Simulation summary

Q: What does SevenNet-l3i5 (machine-learned potential) give for SrMnIrAs<sub>2</sub> (F222, no. 22) (-1.6% uniaxial strain along [001])?
A: The strain energy is 1.032 meV per atom and the uniaxial normal stress (compression negative) is -0.998 GPa.